HSE06 run on TeO₃ [R-3c], (10-10) face, 5.7-Å-thick slab finished: electron affinity = 7.27 eV
HSE12s run on Sr₂AuBi [Fm-3m], (110) face, 13.9-Å-thick slab finished: electron affinity = 2.95 eV
HISS run on CdHg₄SeTe₄ [Imm2], (010) face, 4.6-Å-thick slab finished: electron affinity = 3.80 eV
LDA run on RbNaMgO₂, (001) thin film, ~9 Å thick, indexed on the ordered crystal's axes, outermost Rb replaced by K finished: electron affinity = 2.26 eV